Calculated properties

Within ωB97M-V/SMD//B3LYP-D4, the aqueous cleavage of the Si-H bond of Si(OSiH3)(SiH3)2-H (a cluster model of silicon's native oxide) by F⁻ (3 additional explicit water molecules, 1 M etchant, associative mechanism) (remark: this method missed its lab check; no saddle was found, so a constrained structure stands in for it) is found to have a Gibbs free energy change at 25 °C from the separated reactants to transition state 1 (Si-F bond-forming step) of 47.0 kJ/mol.
the aqueous oxidation of the Si-Si bond of SiH(OH)-SiH2 in the ring SiH(OH)(SiH2)3 (a cluster model of amorphous silicon) by peracetic acid (3 further explicit waters, etchant at 1 mol/L, multistep oxidation) was studied in ωB97M-V/C-PCM//B3LYP-D4 (remark: this method missed its lab check; in ωB97M-V/SMD it lies below a neighboring minimum, so is no barrier from that side), where its Gibbs free energy of the first transition state (Si-O bond formation and H transfer) relative to the separated reactants at 25 °C equals 66.3 kJ/mol.
aqueous-phase W–O bond scission in the WO₃ cluster model WO₂(OH)-OWO₂OH by HO₂⁻ without O–O cleavage in the anion (microsolvated by 3 extra waters, 1 mol/L etchant, metal binds the entering ligand first) was studied in ωB97M-V/C-PCM//B3LYP-D4 (remark: this method missed its lab check; the vibrations don't confirm a saddle; includes the metal's uptake of water; the metal may hold too few waters; forms with a further bridge, which can be much lower, were left out), where its Gibbs free energy change at 25 °C from the separated reactants to transition state 1 (W-O bond-forming step) equals -100.5 kJ/mol.
Within r2SCAN-D4/SMD//B3LYP-D4, peracetic acid oxidation of the Ge–Ge bond of the Ge model cluster GeH₂F–GeH₃ in water (with 3 extra water molecules treated explicitly, 1 mol L⁻¹ etchant, oxidation via a multistep mechanism) (remark: this method missed its lab check; in ωB97M-V/SMD it lies below a neighboring minimum, so is no barrier from that side) is found to have a G(TS1) − ΣG(isolated reactants) at 25 °C (Ge–O bond formation and 2 H transfers) of 41.9 kJ/mol.
the GeHF₂-GeH₃ + F⁻ reaction in water (Ge-Ge cleavage, Ge cluster model) (3 additional explicit water molecules, 1 M etchant, associative mechanism) was studied in ωB97M-V/C-PCM//B3LYP-D4 (remark: this method missed its lab check; no saddle was found, so a constrained structure stands in for it; in ωB97M-V/SMD it lies below a neighboring minimum, so is no barrier from that side), where its Gibbs free energy change at 25 °C from the separated reactants to transition state 1 (Ge-F bond-forming step) equals 38.8 kJ/mol.
the aqueous cleavage of the Si-Ge bond of SiH2(GeH3)-GeH3 (a cluster model of SiGe) by water (3 further explicit waters, in pure water, associative path) was studied in DLPNO-CCSD(T)/CBS//B3LYP-D4 plus ωB97M-V/SMD solvation (remark: this method missed its lab check; in ωB97M-V/SMD it lies below a neighboring minimum, so is no barrier from that side), where its G(TS1) − ΣG(isolated reactants) at 25 °C (Si–O bond formation and 2 H transfers) equals 124.1 kJ/mol.
the Si–Ge oxidation reaction between HO₂⁻ and the SiH₂F–GeH₃ molecular cluster model of SiGe in aqueous solution (with 3 extra water molecules treated explicitly, 1 mol L⁻¹ etchant, oxidation via a multistep mechanism) was studied in PBE0-D3(BJ)/SMD//B3LYP-D4 (remark: this method missed its lab check; no saddle was found, so a constrained structure stands in for it; in ωB97M-V/SMD it lies below a neighboring minimum, so is no barrier from that side), where its Gibbs free energy change at 25 °C from the separated reactants to transition state 1 (Si-O bond-forming step) equals 17.4 kJ/mol.
acid hydrolysis of the Si-O bond in SiF₃-OB(OH)₂ (a borosilicate glass cluster model) with H₃O⁺ in aqueous solution (3 additional explicit water molecules, 1 M etchant, associative mechanism) was studied in PBE0-D3(BJ)/SMD//B3LYP-D4 (remark: this method missed its lab check; no saddle was found, so a constrained structure stands in for it; probably too high, as the hydronium must stay beside the bond), where its Gibbs free energy change at 25 °C from the separated reactants to transition state 1 (Si-O bond-forming step) equals 47.7 kJ/mol.
Within LC-ωPBE-D3(BJ)/SMD//B3LYP-D4, the Ge–Si oxidation reaction between HO₂⁻ and the GeH₂(SiH₃)–SiH₃ molecular cluster model of SiGe in aqueous solution (with 2 extra water molecules treated explicitly, 1 mol L⁻¹ etchant, oxidation via a multistep mechanism) (remark: this method missed its lab check; the vibrations don't confirm a saddle) is found to have a Gibbs free energy change at 25 °C from the separated reactants to transition state 1 (Si-O bond-forming step) of 37.8 kJ/mol.
Within ωB97M-V/SMD//B3LYP-D4, the aqueous cleavage of the Si-H bond of SiH(GeH3)2-H (a cluster model of SiGe) by HF (3 further explicit waters, etchant at 1 mol/L, associative path) (remark: this method missed its lab check; in ωB97M-V/SMD it lies below a neighboring minimum, so is no barrier from that side) is found to have a G(TS1) − ΣG(isolated reactants) at 25 °C (Si–F bond formation and 2 H transfers) of 72.1 kJ/mol.
aqueous-phase Ta–O bond scission in the Ta₂O₅ cluster model TaO(OH)₂-OTaO(OH)₂ by HO₂⁻ without O–O cleavage in the anion (microsolvated by 3 extra waters, 1 mol/L etchant, metal binds the entering ligand first) was studied in PBE0-D3(BJ)/SMD//B3LYP-D4 (remark: this method missed its lab check; in ωB97M-V/SMD it lies below a neighboring minimum, so is no barrier from that side; includes the metal's uptake of water; the metal may hold too few waters; forms with a further bridge, which can be much lower, were left out), where its Gibbs free energy change at 25 °C from the separated reactants to transition state 1 (Ta-O bond-forming step) equals -63.8 kJ/mol and its Gibbs free energy of the second transition state (H transfer) relative to the separated reactants at 25 °C equals -86.5 kJ/mol.
the aqueous cleavage of the Ge-O bond of GeF3-OSiH3 (a cluster model of SiGe's oxide) by H2O2 (keeping its O-O bond) (3 additional explicit water molecules, 1 M etchant, associative mechanism) was studied in ωB97M-V/SMD//B3LYP-D4 (remark: this method missed its lab check; no saddle was found, so a constrained structure stands in for it), where its Gibbs free energy of the first transition state (Ge-O bond formation and H transfer) relative to the separated reactants at 25 °C equals 35.4 kJ/mol.
the NH₃-assisted Si-Ge hydrolysis step in aqueous etching of SiGe (modeled by the Si(GeH₃)(OH)₂-GeH₃ cluster) (3 additional explicit water molecules, 1 M etchant, associative mechanism) was studied in ωB97M-V/C-PCM//B3LYP-D4 (remark: this method missed its lab check; in ωB97M-V/SMD it lies below a neighboring minimum, so is no barrier from that side), where its Gibbs free energy change at 25 °C from the separated reactants to transition state 1 (Si-O bond-forming step) equals 59.2 kJ/mol and its G_rel of transition state 2 (H transfer and Si–Ge bond rupture, 25 °C, zero at the isolated reactants) equals 47.6 kJ/mol.
the cleavage of the Si–O bond in SiF₃-OSi(CH₃)₃ (a model cluster for a silylated oxide or low-k dielectric) by aqueous OH⁻ (3 additional explicit water molecules, 1 M etchant, associative mechanism) was studied in LC-ωPBE-D3(BJ)/SMD//B3LYP-D4 (remark: this method missed its lab check; no saddle was found, so a constrained structure stands in for it), where its Gibbs free energy of the first transition state (Si-O bond formation and H transfer) relative to the separated reactants at 25 °C equals 37.9 kJ/mol.
the aqueous oxidation of the Si-C bond of Si(OH)3-CH2SiH3 (a cluster model of SiC or SiCO) by H2O2 with F⁻ (3 extra explicit H2O, preassociated etchant at 1 mol/L, multistep oxidation) was studied in PBE0-D3(BJ)/SMD//B3LYP-D4 (remark: this method missed its lab check; in ωB97M-V/SMD it lies below a neighboring minimum, so is no barrier from that side), where its Gibbs free energy of the first transition state (Si-O bond formation and H transfer) relative to the separated reactants at 25 °C equals 69.4 kJ/mol.
Ti-O bond breaking by aqueous HF/H₃O⁺ etchant in the Ti(OH)₃-OSi(OH)₃ cluster model of Ti silicate (pathway with the new ligand coordinating to the metal first, 3 additional explicit waters, preformed etchant complex at 1 mol/L) was studied in ωB97M-V/SMD//B3LYP-D4 (remark: this method missed its lab check; in ωB97M-V/SMD it lies below a neighboring minimum, so is no barrier from that side; includes the metal's uptake of water; the metal may hold too few waters; forms with a further bridge, which can be much lower, were left out), where its Gibbs free energy of the first transition state (Ti-F bond formation and H transfer) relative to the separated reactants at 25 °C equals -14.8 kJ/mol.